Simulation summary

tetragonal O3SrTi (I4/mcm), Pd incorporated on the Ti sublattice (Pd_{Ti}), charge -1, spin 1/2, about C1 symmetry, nucleus: Sr with 12 O at 2.56 to 2.90 Å, 3.39 Å from the atom with the most spin / HSE (remark: some of the distortion may be the host's own; the isotropic part lacks core polarization) / isotropic ⁸⁷Sr hyperfine coupling a: 0.51 MHz / axial ⁸⁷Sr hyperfine coupling b (A∥ = a + 2b): -0.04 MHz
baddeleyite (O2Zr), Sr–vacancy complex (Sr_{Zr}–V_{O}), charge -1, spin 1/2, on the O site with 3 Zr at a mean 2.09 Å, about C1 symmetry, nucleus: Sr with 6 O at 2.29 to 2.53 Å, part of the defect, 3.78 Å from the atom with the most spin / HSE (remark: the isotropic part lacks core polarization) / isotropic ⁸⁷Sr hyperfine coupling a: -53.9 MHz / axial ⁸⁷Sr hyperfine coupling b (A∥ = a + 2b): -6.05 MHz